At the a mean-field microkinetic model on rev-vdW-DF2 (worse than guessing on published processes) level, thermal ALD of TiSi2 on Si-terminated C54-TiSi2(111) from Ti(N(CH3)2)2Cl2, then Si2H6 (doses: 10 Pa for 2 s then 100 Pa for 10 s, with 5 s purges) (remark: this model missed its lab check; growth from the precursor alone may be false; the model has no sink for the precursor's carbon, so any that stays limits growth; some by-products' volatility is assumed; saturation is unsure, as dense layers rebuild the surface; no growth of TiSi2, with solid SiC favoured; that may be false, as this functional puts deposition too far uphill; the precursor alone deposits more if its residues can form a compound; not yet steady) shows a net Si deposition per ALD cycle at 400 °C of 0.010 atoms/nm² and a net Ti deposition per ALD cycle at 400 °C of 0.0050 atoms/nm².
According to a mean-field microkinetic model on rev-vdW-DF2 (worse than guessing on published processes), thermal ALD of TaSi2 on Si-terminated TaSi2(10-12) from TaI5, then Si2H6 (doses: 10 Pa for 2 s then 100 Pa for 10 s, with 5 s purges) (remark: this model missed its lab check; growth from the precursor alone may be false; whether it grows is reversed if a metal atom can join or leave the film with one halogen; saturation is unsure, as dense layers rebuild the surface; no growth of TaSi2; that may be false, as this functional puts deposition too far uphill; the outcome rests on a by-product's vapour pressure, which is very unsure) has a net Si deposition per ALD cycle at 200 °C of 0.047 atoms/nm² and a net Ta deposition per ALD cycle at 200 °C of 0.024 atoms/nm².
According to a mean-field microkinetic model on RPBE//rev-vdW-DF2 (worse than guessing on published processes), thermal ALD growth of WSi$_2$ on the silicon-terminated (112) face of tetragonal WSi$_2$ by alternating exposures to W((CH$_3$)$_3$CN)2(N(CH$_3$)$_2$)2 (first) and SiH$_3$CH$_3$ (second) (doses: 10 Pa for 2 s then 100 Pa for 10 s, with 5 s purges) (remark: this model missed its lab check; growth from the precursor alone may be false; the model has no sink for the precursor's carbon, so any that stays limits growth; saturation is unsure, as dense layers rebuild the surface; no growth of WSi2; that may be false, as this functional puts deposition too far uphill) has a net Si deposition per ALD cycle at 100 °C of 0.00 atoms/nm², a net W deposition per ALD cycle at 100 °C of 0.00 atoms/nm², a net Si deposition per ALD cycle at 200 °C of 0.00 atoms/nm², a net W deposition per ALD cycle at 200 °C of 0.00 atoms/nm², a net Si deposition per ALD cycle at 400 °C of 0.00 atoms/nm² and a net W deposition per ALD cycle at 400 °C of 0.00 atoms/nm².